C2H2/TiN(100) with mixed N/Ti termination; rev-vdW-DF2 (remark: this method missed its lab check on binding energies); harmonic free energy of adsorption at 10 Pa (200 °C): 0.54 eV; harmonic free energy of adsorption at 10 Pa (300 °C): 0.79 eV; harmonic free energy of adsorption at 10 Pa (400 °C): 1.04 eV
CoSi2 (#225), silicon antisite on the cobalt site paired with cobalt interstitial, lowest such form found; PBEsol + dilute-defect thermodynamics with r2SCAN vibrations (remark: not checked against measurements; the vibrations may not be converged with the k-points); log10 of the equilibrium concentration per lattice site at 400 °C (stoichiometric crystal): -11.2; log10 of the equilibrium concentration per lattice site at 400 °C (0.2 at.% excess Co): -12.9; log10 of the equilibrium concentration per lattice site at 400 °C (0.2 at.% excess Si): -9.9